Calculated properties

We ran mBEEF on the (100) surface of BaHAt in P4/nmm (11.8 Å film) and found that its electron affinity is 1.6 eV.

When orthorhombic BaMgY2O5 in Immm is calculated with SevenNet-0 (machine-learned potential), the volume is 14 Å³ per atom.

We ran PBEsol+D3(BJ) on a (100) film of CsAgBr2 (about 10 Å thick, with Au for the outermost Ag) and found that its ionization potential is 5.6 eV.

We ran HSE03 on the (100) surface of SrRuRhP2 in I-4m2 (7.9 Å film) (remark: doubtful: it includes the strain energy of another functional's geometry) and found that its surface energy is 1.4 J/m².

When the monoclinic VPt4Pd2 (1 1 0) surface in C2/m (10.5 Å film) is calculated with r2SCAN+SOC (remark: doubtful: it includes the strain energy of another functional's geometry), the surface energy is 2.0 J/m².

When Mn_Fe in monoclinic FeSbSe in P2_1/c (1 in 12) is calculated with r2SCAN (remark: doubtful), the lattice constant a is 6.264 Å, the lattice constant b is 6.147 Å, the lattice constant c is 6.268 Å and the change in volume per atom is 4.142 %.

We ran MACE-MPA-0 (machine-learned potential) on triclinic Zn4Hf3SnO12 in P-1 and found that its volume is 12 Å³ per atom.

When neutral v_C (site 2 of 4) in orthorhombic WSi5C6 in Pmm2 (48-atom cell, from the pure elements) is calculated with r2SCAN+SOC (remark: doubtful: it includes the strain energy of another functional's geometry), the defect formation energy is 4.2 eV.

When the (001) surface of TiTaO4 in P2/c (10.0 Å film) is calculated with optB88-vdW (remark: doubtful), the work function is 3.9 eV.

When orthorhombic ordered Zr0.5Ti1.5WSi2 in Amm2 is calculated with r2SCAN, the volume is 15 Å³ per atom.

When Cd_Zn (site 4 of 4) in monoclinic MgZn2O3 in Pm (1 in 16) is calculated with PET-OMat-S (machine-learned potential), the substitution energy is 1.1 eV.

We ran r2SCAN+D3(BJ)-ATM on orthorhombic Pd3Ag4 in Immm and found that its volume is 16 Å³ per atom.